Computed values

crystal, space group, system, theory, calculated bandgap [eV]
tetragonal LiKS, "P4/nmm, #129", "(100)-oriented surface, slab thickness = 17.1 Å", hybrid DFT (HSE06), 3.39
orthorhombic ScKTe2, "Cmcm, #63", -, DFT (r2SCAN), 1.17
orthorhombic CrV11, "Cmmm, #65", "(010)-oriented surface, slab thickness = 12.5 Å", hybrid DFT (HSE06), 0.00
tetragonal Ti2CO, "I4_1/amd, #141", "(110)-oriented surface, slab thickness = 4.5 Å", PBEsol+DMFT, 0.00
orthorhombic InCrSe3, "Cmc2_1, #36", -, hybrid DFT (HSE06), 0.87
monoclinic Mo3TaS4Se4, "Pm, #6", "2D form, 2-layer", HSE06+D3(BJ), 0.00
NaClF2, R-3m, "(10-10) surface, 6.5 Å film", hybrid DFT (HSE06), 3.73
monoclinic Ta2ZrHfSe8, "C2/m, #12", "2D form, 2-layer", r2SCAN+D3(BJ), 0.00
monoclinic NiCo, "C2/m, #12", "(001)-oriented surface, slab thickness = 7.5 Å", DFT (PBEsol), 0.00
Au4ScCa, -, "thin (110)-oriented layer, around 10 angstroms thick, outermost gold swapped out for silver", hybrid DFT (HSE06), 0.00
tetragonal LiO2Cl, "P4_2/ncm, #138", -, GW (G₀W₀@PBEsol), 5.87
VMo2, P21/m, "(010) surface, 10.9 Å film", r2SCAN+SOC, 0.00